DFT results

Compound, Symmetry, Case, Theory, Remark, Migration barrier (within the (001) plane) [eV], Upper bound on the migration barrier (in all three dimensions) [eV], Top of the highest hop in which the guest moves (above the lowest guest-vacancy pair) [eV]
niobium trialuminide, I4/mmm, "vacancy-assisted Ru migration, from substitutional Ru on the Al sublattice plus an Al vacancy, the most stable pair having Ru on an Nb site", PBEsol on r2SCAN geometries, not checked against measurements; activation energies built on it missed their lab check, 1.05, 1.64, 1.05